Simulation summary

| Formula | Space group | System | Functional | Result |
|---|---|---|---|---|
| ZrTiZn4 | F-43m | +2.25% biaxial strain in the (001) plane | hybrid DFT (HSE06) | density of electronic states g(E) within roughly 0.2 eV on either side of the Fermi level 0.291 states/eV per atom; degree of spin polarisation around EF -0.63 %; maximum local spin moment 1.620 μB; strain energy per atom 10.42 meV/atom; mean biaxial stress (tension positive) 4.369 GPa |
| MoO₂I₂ | C2/c | - | r2SCAN+rVV10 | density of electronic states g(E) within roughly 0.2 eV on either side of the Fermi level 0.145 states/eV per atom |
| intermetallic Mg₄RhAg | P4/mmm | - | r2SCAN+SOC | density of electronic states g(E) within roughly 0.2 eV on either side of the Fermi level 0.268 states/eV per atom |
| rhodium silver antimonide (Rh₃Ag₂Sb) | P3̄m1 | +2.4% (0001) biaxial strain, out-of-plane dimension fixed | r2SCAN+SOC | density of electronic states g(E) within roughly 0.2 eV on either side of the Fermi level 0.871 states/eV per atom; strain energy per atom 21.20 meV/atom; mean biaxial stress (tension positive) 8.356 GPa |
| zirconium gallium silicide (ZrGaSi) | P6̄m2 | - | OFR2 | density of electronic states g(E) within roughly 0.2 eV on either side of the Fermi level 0.622 states/eV per atom; average vF 5.843 10⁵ m/s |
| 4H-Au | - | - | hybrid DFT (HSE06) | density of electronic states g(E) within roughly 0.2 eV on either side of the Fermi level 0.237 states/eV per atom; average vF 14.79 10⁵ m/s |
| Hf₃CO₂ | Immm | - | vdW-DF-cx | density of electronic states g(E) within roughly 0.2 eV on either side of the Fermi level 0.297 states/eV per atom |
| tantalum nitride (Ta₄N₃) | I4/mmm | - | DFT (LDA) | density of electronic states g(E) within roughly 0.2 eV on either side of the Fermi level 0.316 states/eV per atom |
| NbZrCN | P4/mmm | - | DFT-PBEsol | density of electronic states g(E) within roughly 0.2 eV on either side of the Fermi level 0.358 states/eV per atom; average vF 7.875 10⁵ m/s; unscreened plasma energy averaged over polarisation directions 7.308 eV; intraband plasma frequency ωp (E ∥ ab) 7.275 eV; Drude plasma energy ħω_p along the c axis 7.373 eV; direction-averaged ρλ 7.521 10⁻¹⁶ Ω m² |
| intermetallic Ti₄RhCu₃ | P4mm | - | LAK | density of electronic states g(E) within roughly 0.2 eV on either side of the Fermi level 0.639 states/eV per atom |
| calcium platinum silicide (CaPtSi) | P4/nmm | - | SCAN | density of electronic states g(E) within roughly 0.2 eV on either side of the Fermi level 0.509 states/eV per atom |
| intermetallic CuGaZn | P4/nmm | - | r2SCAN+SOC | density of electronic states g(E) within roughly 0.2 eV on either side of the Fermi level 0.306 states/eV per atom |
| TiNi5 | Cmmm | -2% uniaxial strain along [001] | DFT-PBEsol | density of electronic states g(E) within roughly 0.2 eV on either side of the Fermi level 1.053 states/eV per atom; strain energy per atom 2.200 meV/atom; applied uniaxial stress (σ > 0 for tension) -3.179 GPa |
| intermetallic ZrRuAuZn | Pmmm | - | hybrid DFT (HSE06) | density of electronic states g(E) within roughly 0.2 eV on either side of the Fermi level 0.361 states/eV per atom; average vF 5.535 10⁵ m/s |
| titanium gold carbide (Ti₂Au₂C) | R3̄m | - | BLYP | density of electronic states g(E) within roughly 0.2 eV on either side of the Fermi level 0.471 states/eV per atom |
| intermetallic Hf₂NbIn | P4/mmm | - | WC | density of electronic states g(E) within roughly 0.2 eV on either side of the Fermi level 0.915 states/eV per atom |